First-principles data

With PBEsol, we obtain for the band of the C-C stretch of CH bonded to two C and Hf (mixed with the bend of CH bonded to two C and Hf; C-C stretch of CH3 bonded to C; the highest in wavenumber of 3 such; 2 modes per cell) at the reacting site after the step O-H* + Hf(MeCp)2Me(OMe) → O-Hf(MeCp)2Me* + MeOH on α-cristobalite SiO2(101) with 4.9 single silanols per nm² (1.6 nm² cell) (remark: the product may have lower forms) a mean bond distance of the stretching bonds of 1.421 Å.